DFT results

1. GaAsO$_{4}$ [Imma]: r2SCAN+rVV10 net magnetic moment 0.00 μB per atom
2. Ni2GeSi [P21/m]: DFT (PBEsol) density 7.26 g/cm³, energy above competing phases 5 meV/atom, states at Fermi level 0.28 per eV per atom